Computed values

## cubic Si(111)/monoclinic Nb₂O₅(111) heterostructure
r2SCAN+rVV10 with HSE06 band edges results
remark: this method missed its lab check
conduction band discontinuity ΔEc (positive if higher in Si): 0.19 eV

## triclinic GaS₂ (space group P1̄)
r2SCAN+rVV10 results
u_rms(Ga) along a at 298 K: 0.109 Å
square root of the b-axis mean-square displacement of Ga at 298 K: 0.144 Å
rms displacement of Ga along c at 298 K: 0.095 Å
u_rms(S) along a at 298 K: 0.131 Å
square root of the b-axis mean-square displacement of S at 298 K: 0.131 Å
rms displacement of S along c at 298 K: 0.111 Å

## rhombohedral Ge₃As₂Te₆ (space group R3̄m)
r2SCAN with spin–orbit coupling results
remark: The undoped crystal's own electrons and holes change the coefficient by 10 μV/K or more up to 10¹⁸ per cm³ at 300 K, up to 10¹⁹ at 600 K and up to 10²⁰ at 900 K, and the second set's often at heavier doping and lower temperature too. Those values hang on the gap, and on giving electrons and holes the same relaxation time. r2SCAN usually makes a gap too narrow
intrinsic S at room temperature (DOS scattering model): 19 uV/K
intrinsic S at T = 600 K (DOS scattering model): 20 uV/K
intrinsic S at T = 900 K (DOS scattering model): 7 uV/K

## trigonal RbEu₂Cl₆ (space group P3̄1m)
r2SCAN+U results
quadratic spin-wave dispersion coefficient: 2.7 meV Å²
Aex: 0.05 pJ/m

## orthorhombic SrPtBi₂ (space group Cmcm)
r2SCAN+rVV10 results
electric field gradient Vzz at Pt: 5.08 ×10²¹ V/m²
Pt-site field-gradient asymmetry parameter: 0.62

## PbBi2Te4 on ZrSeS
HSE06 with a spin-orbit shift results
computed band gap Eg of ZrSeS: 1.376 eV
computed band gap Eg of PbBi₂Te₄: 0.449 eV

## La5Sc (space group P-62m)
r²SCAN results
Sc-site field-gradient asymmetry parameter: 0.00

## triclinic AgFeO₄ (space group P1̄)
r2SCAN+U results
second-order elastic constant C24: 37.5 GPa
second-order elastic constant C25: 1.8 GPa
second-order elastic constant C26: 12.5 GPa
second-order elastic constant C34: 40.4 GPa
second-order elastic constant C35: -30.2 GPa
second-order elastic constant C36: -8.5 GPa

## monoclinic Rb₄HgS₃ (space group Cc)
r2SCAN+rVV10 results
electric field gradient Vzz at Hg: 64.7 ×10²¹ V/m²
Hg-site field-gradient asymmetry parameter: 0.05
modulus of the mercury nuclear quadrupole coupling e²Qq/h: 605 MHz
highest nuclear quadrupole resonance frequency of mercury: 303 MHz

## Rb3CuMn2Cl9 (space group C2/m)
r2SCAN+U shifted to the HSE06 gap results
α_dir(589 nm): 15 per μm

## C14H10O6U (space group C2/m)
r2SCAN+rVV10 and r2SCAN results
effective mass of the hole polaron: 9.7 m_0

## hexagonal Zr₃Ir₂PtZn₃ (space group P6̄2m)
r²SCAN results
electric field gradient Vzz at Ir: 31.9 ×10²¹ V/m²
Ir-site field-gradient asymmetry parameter: 0.00

## BiCr2SbO8 (space group Cmmm)
r2SCAN with spin–orbit coupling results
magnetic anisotropy constant K: 0.038 MJ/m³
magnetocrystalline anisotropy energy: 0.016 meV per magnetic atom

## Rh(001) on YAlO3(010) (orthorhombic perovskite structure)
r2SCAN+rVV10 results
interfacial distance: 2.02 Å

## tetragonal Ca₂Rh₄PtSb₃ (space group P4̄m2)
r²SCAN results
electric field gradient Vzz at Pt: -2.24 ×10²¹ V/m²
Pt-site field-gradient asymmetry parameter: 0.00

## 2H epsilon-GaSe
r2SCAN with spin–orbit coupling results
σaa/τ at zero doping and T = 600 K: 3.7e-06 ×10¹⁸ per Ω m s
ratio of c-axis electrical conductivity to relaxation time at 600 K without doping: 7.7e-06 ×10¹⁸ per Ω m s